r2SCAN+rVV10 run on Ca2AlTaO6 in P21/c, (010) surface, 10.8 Å film finished: E_vac − E_CBM = 2.31 eV